Formula, Space group, System, Theory, Remark, Result
PtFe4, I4/mmm, -, PBE, doubtful: it includes the strain energy of another functional's geometry, formation energy -0.04 eV/atom
rhombohedral K3SbTe4, R3c, -, PBE, -, conduction-band effective mass 0.46 m_e
rhombohedral ZrTa6C7, R-3m, -, PET-OMat-S (machine-learned potential), -, bulk modulus 295 GPa
rutile SnO2, P42/mnm, +2% biaxial strain in the (001) plane, PBEsol, -, perpendicular strain ε_⊥ along the (001) normal -1.303 %